First-principles data

Q: What does LAK on r2SCAN geometries give for an O atom (bonded to 2 In and 1 Ga; 3.35 Å from the defect) at an O vacancy holding one H (charge -1; as H on metal; the missing O was bonded to 2 In, 1 Ga and 1 Zn; nearest metals In at 2.1 Å, Ga at 2.1 Å, Zn at 2.2 Å, In at 2.3 Å and Zn at 3.3 Å) in amorphous InGaZnO<sub>4</sub> (remark: such values missed their lab check; a learned potential made the glass; it may ionize in a larger cell; metals trap two of the electrons, and in HSE06 such forms are almost never as stable as charge +1)?
A: The NQCC C_Q for ¹⁷O is 3.52 MHz.